Ca3Ti2O7 in the Ruddlesden-Popper structure ((001) film at -2% biaxial strain, space group Cmc21) was studied in DFT-LDA (remark: not checked against measurements), where its calculated electronic band gap equals 2.56 eV.

a 3-layer stack of GaS in AbbA BccB CbbC stacking (sites lettered from the bottom, anions in capitals) was studied in optB86b-vdW (remark: not checked against measurements), where its calculated electronic band gap equals 1.90 eV.